(1̄11) face of bare monoclinic HfO₂, ordered monolayer of the sulfonic acid C12H26O3S (R-SO3H → RSO3* + H*, R = dodecyl, H* on a surface anion), 2-molecule cell, 4.58 molecules/nm²
functional: optB88-vdW on rev-vdW-DF2 geometries
remark: this kind of calculation missed its lab check; such changes were mostly too negative
work function change upon coating (vacuum level shift, no band bending): -0.71 eV

one B atom filling a monovacancy 1.8 Å beneath the Ir(100) surface, relaxed B position: off-site
functional: rev-vdW-DF2
remark: the real surface reconstructs, unlike this one
B z-coordinate relative to the top atoms of the clean slab (positive towards vacuum): 0.46 Å
shift of B from its lattice site: 2.29 Å
r(B–nearest Ir): 2.04 Å
partial charge on B from Bader analysis: 0.29 e
maximum relaxation distance of any host atom: 0.07 Å

Al(N(CH₃)₂)Cl₂* → Al(N(CH₃)₂)Cl* + Cl* on the Al/Ir-terminated IrAl(110) surface
functional: r²SCAN+rVV10//rev-vdW-DF2
remark: this method puts whole depositions too far uphill
reaction energy relative to isolated adsorbed species, without coadsorbate interactions: 0.01 eV

the aqueous conversion of [Cu(C2HO4)(H2O)2] (seesaw, singlet, ligand bound by 2 carboxyl O, protonated at carboxyl O) to [Cu(C2HO4)(H2O)2] (T-shaped, singlet, ligand bound by 1 carboxyl O, protonated at carboxyl O), ligand, in any protonation state: oxalate
functional: ωB97M-V/SMD//B3LYP-D4 with 12 explicit outer waters and a learned potential's vibrations
remark: not checked against measurements; unsure by about 10 kJ/mol
ΔG° at 25 °C: 24.0 kJ mol⁻¹

gas-phase dissociative electron attachment e⁻ + GeCl(OMe) → GeCl + OCH3⁻
functional: PBE0-D3(BJ)//ωB97X-D3(BJ)
remark: not checked against measurements
thermodynamic threshold energy at 0 K: 2.37 eV

Mo (Im3̄m), boron interstitial migration
functional: PBEsol on rescaled r²SCAN geometries
remark: the same calculation in r2SCAN missed its lab check on diffusivities
classical energy barrier to three-dimensional migration (no ZPE): 1.24 eV
migration energy E_m for three-dimensional diffusion including r2SCAN ZPE: 1.20 eV

WO(N(CH₃)₂)* → W(N(CH₃)₂)* + O* on W(110)
functional: rev-vdW-DF2
remark: this method puts whole depositions too far uphill
reaction energy relative to isolated adsorbed species, without coadsorbate interactions: 0.39 eV

gaseous WOF, name: fluorooxotungsten
functional: ωB97M-V//ωB97X-D3(BJ)
2S+1 (ground state): 4

pseudomorphic nickel on face-centred cubic cobalt (100)
functional: r²SCAN+rVV10
remark: this method missed its lab check on wetting
energy change per atom on transferring metal from its unstrained bulk to monolayer 1 (negative when it wets): 0.04 eV
energy per atom to add ML 2, referenced to strain-free bulk metal: 0.06 eV
energy per atom to add ML 3, referenced to strain-free bulk metal: -0.03 eV
difference in surface energy between the 1 ML-covered and clean substrate, film atoms referenced to the bulk metal: 0.09 J/m2
average energy per atom to desorb the whole first monolayer as free atoms: 4.81 eV
overlayer-to-subsurface energy difference per atom, E_sub − E_surf, for the first ML capped by one substrate layer: 0.04 eV

gas-phase DI channel e⁻ + TeO₂(OH) → 2e⁻ + TeO(OH)⁺ + O
functional: CCSD(T)//ωB97X-D3(BJ)
remark: not checked against measurements
thermodynamic threshold energy at 0 K: 11.14 eV

isolated Sc atom on suspended pristine graphene, adsorbed state, relaxed
functional: r²SCAN+rVV10
net atomic charge of Sc from Bader analysis: 0.93 e
distance of closest approach between Sc and C atoms: 2.44 Å

amorphous mixed oxide of indium, gallium and zinc in the atomic proportions 3:1:2, In atom (neighbours O at 2.05, 2.13 and 2.18 Å; nearest metal Zn at 2.91 Å; 1.82 Å from the defect) with the most spin in its sphere at an O vacancy (charge +1; the missing O was bonded to 1 In, 2 Ga and 1 Zn; nearest metals In at 1.8 Å, Ga at 2.1 Å, Zn at 2.1 Å, Ga at 2.2 Å and In at 3.8 Å)
functional: LAK on r²SCAN geometries
remark: not checked against measurements; a learned potential made the glass; it may ionize in a larger cell; the isotropic part lacks core polarization; this form is never the stable one in HSE06
isotropic hyperfine constant A_iso of ¹¹⁵In: 5934 MHz
principal value of A(¹¹⁵In) with the smallest magnitude: 5838 MHz
principal hyperfine parameter A_ii of ¹¹⁵In (second largest in magnitude): 5840 MHz
A_max(¹¹⁵In) (hyperfine principal value of largest magnitude): 6123 MHz

amorphous In-Ga-Zn oxide (In:Ga:Zn = 4:1:1), O atom (of a hydroxyl; neighbours In at 2.24 Å (which has 6 O), In at 2.25 Å (6 O), In at 2.46 Å (5 O); H at 0.972 Å; 0.97 Å from the defect) at an O vacancy holding two H (charge +2; as one H on metal and a hydroxyl; the missing O was bonded to 4 In; nearest metals In at 2.1 Å, In at 2.2 Å, In at 2.3 Å, In at 2.7 Å and In at 3.6 Å)
functional: r²SCAN
remark: such values missed their lab check; a learned potential made the glass; includes a lasting rearrangement of the glass
NQCC C_Q for ¹⁷O: -6.13 MHz
electric field gradient asymmetry parameter: 0.43

ferroelectric Pca2_1 HfO₂(001) film sandwiched between Ti-terminated TiN(111) electrodes under short-circuit conditions, film: 8 cation layers, electrodes: rock-salt TiN strained to film, model: abrupt and single-domain, P reference: cubic fluorite, layer numbering: from the interface P points away from
functional: r²SCAN+rVV10
remark: not checked against measurements
layer-resolved density of states at E_F for cation layer 7: 0.019 per eV per cation
layer-resolved density of states at E_F for cation layer 8: 0.29 per eV per cation

zinc blende AlN with Mg on 8.33% of the cation sites and Hf on 8.33% of the cation sites, stress-free, one quasi-random Al40Mg4Hf4N48 cell
functional: GGA-PBEsol
remark: not checked against measurements
ΔE relative to wurtzite: 49.9 meV per formula unit

aqueous [GeCl2(OH)2(H2O)], trigonal bipyramidal, singlet
functional: B3LYP-D4/C-PCM with 12 explicit outer waters
average first-shell Ge–Cl distance: 2.256 Å
d_avg(Ge–OH): 1.788 Å
average Ge–O_w bond distance: 2.000 Å
number of hydrogen bonds donated to outer-sphere water molecules: 4
hydrogen-bond number N_HB (donor: outer waters, acceptor: solute): 3

monoclinic (P21/c) ZrO2 with Sr on 3.12% of the cation sites and W on 3.12% of the cation sites, stress-free, one quasi-random Zr30SrWO64 cell
functional: HSE06
remark: not checked against measurements
average high-frequency dielectric constant ε_∞: 4.53

gas-phase ligand exchange Nb((CH3)3CN)(N(CH3)2)3 + BH3 → NbH((CH3)3CN)(N(CH3)2)2 + BH2N(CH3)2
functional: PW6B95-D3(BJ)//ωB97X-D3(BJ)
remark: not checked against measurements
relative enthalpy ΔH of the singlet TS in step 2 of 2 at 298 K (separated reactants as zero): -96.6 kJ mol⁻¹

clean GaN(101̄0) surface, etch step *Ga + *NH2 + HF(g) → *Ga-F + NH3(g) (HF turning NH2 into NH3; once the site has reacted with 2 HF), cell area 0.99 nm²
functional: rev-vdW-DF2//r²SCAN+rVV10
remark: not checked against measurements; a better way to the gas may need less
desorption energy of the gas-phase product: 1.73 eV

Al₄Ca (I4/mmm) (001) plane, Al-terminated, no roughness or adsorbates, cut with its top layer 1.53 Å above the next (Al) layer, termination variant 1, primitive surface cell
functional: LAK + Boltzmann transport
remark: the same calculation in r2SCAN missed its lab check on pure metals
drift-momentum loss fraction 1 − p on electron scattering (specular = 0): 0.212
(ρ_film − ρ_0)·t/2 for a thick film with two identical surfaces: 4.55 μΩ cm nm
surface diffuseness 1 − p of the unrelaxed structure (0 = fully specular): 0.214
Δρ·d per surface, thick-film limit, p = 0: 21.44 μΩ cm nm

Sb segregant at the coincidence interface between Cu(111) and β-Si₃N₄(0001), Γ = 1/0.50 atoms/nm², 9:1 interface supercell, twisted by 0°, Si₃N₄ lattice strained -0.3% and -0.3%
functional: r²SCAN
remark: this method missed its lab check; an idealized interface, with no sites tried inside the Si3N4; the conductor would break within itself first; the fracture surfaces are metastable; includes a transfer of charge that parted faces wouldn't have
ΔW_sep per solute atom (Rice-Wang), solute on the Si₃N₄ fracture surface, negative for embrittlement: -0.46 eV
areal change in work of separation caused by the solute (negative if embrittling), solute on the Si₃N₄ fracture surface: -0.15 J/m2

dissociation of TiOI₂⁻ into TiOI⁻ and I in the gas phase
functional: ωB97M-V//ωB97X-D3(BJ)
remark: not checked against measurements; unsure, as CCSD(T) disagrees
0 K dissociation energy: 4.21 eV

La- and F-doped o-Hf₀.₅Zr₀.₅O₂ (Pca2₁), La on 6.25% of cation sites and F on 3.12% of anion sites, stress-free, one Hf₁₅Zr₁₅La₂O₆₂F₂ SQS, monodomain, 1 = long axis, 3 = polarization direction with fluorite as the nonpolar reference
functional: HSE06
remark: not checked against measurements
piezoelectric stress constant e33: -1.37 C/m²
piezoelectric stress constant e31: -2.08 C/m²
piezoelectric stress constant e32: -1.46 C/m²
piezoelectric stress constant e15: -0.36 C/m²
piezoelectric stress constant e24: 0.61 C/m²

glassy In₂O₃, O atom (bonded to 4 In; 2.96 Å from the defect) at interstitial H (charge +1; as a hydroxyl; nearest metals In at 2.4 Å, In at 2.4 Å, In at 2.8 Å, In at 2.9 Å and In at 3.3 Å)
functional: r²SCAN
remark: not checked against measurements; a learned potential made the glass; without the cell's charged background, about 0.2 eV higher per unit of positive charge; with the core hole its sign may differ
O 1s binding energy shift in the initial-state approximation, relative to the O mean in the pristine film: -0.14 eV
initial-state chemical shift of the O 1s XPS binding energy from the same atom's defect-free value: 0.11 eV